Computed values

Calculations on MnZnGe (manganese zinc germanide) (I4/mmm) with DFT (PBEsol) yield a volume per atom of 14.2 Å³ per atom.